BiK₄Na₂Sb in P6̄m2, No. 187 | GW (G₀W₀@HSE06) | theoretical band gap: 0.91 eV
HMgOF in Pmn21 | QSGW | theoretical band gap: 10.33 eV
copper gallium vanadium sulfide (Cu₂GaVS₄) in I4̄, No. 82 | r²SCAN | V/N: 18.7 Å^3/atom
U-Pt-In compound UPt₂In in I4/mmm, No. 139, +2% biaxial strain in the (001) plane | rev-vdW-DF2 | electronic density of states near the Fermi level (within about 0.4 eV): 1.596 states/eV per atom | maximum local spin moment: 1.580 μB